{"compound": "LiTa₂AsTe₂", "space_group": "P6₃/mmc", "method": "r²SCAN", "volume per atom [Å³ per atom]": 20.8}